Q: What does r2SCAN+rVV10 give for the band of the Si-O stretch of OH bonded to Si (mixed with the motion of the slab's own bonds; the higher in wavenumber of 2 such; 2 modes per cell) at the reacting site after the step O-H* + SiMe3(NMe2) → O-SiMe2(NMe2)* + CH4 on amorphous SiO<sub>2</sub> with a surface OH density of 4.1 nm⁻² (1.5 nm² surface cell) (remark: such values missed their lab check in r2SCAN+rVV10; one small patch, and a learned potential made the glass; noisy force constants; the product may have lower forms)?
A: The intensity-weighted band centre (harmonic) is 988 1/cm and the harmonic wavenumber with deuterium substituted for hydrogen is 983 1/cm.

Q: What does r2SCAN+rVV10 give for the band of the bend of GeH bonded to three Ge (2 modes per cell) at the reacting site before the step PH3(g) → PH2* + H* (at two bonded surface atoms (bare Ge and bare Ge)) on (110)-oriented germanium with hydrogen surface termination outside the reaction site (1.4 nm² surface cell)?
A: The intensity-weighted band centre (harmonic) is 578 1/cm and the harmonic wavenumber with deuterium substituted for hydrogen is 412 1/cm.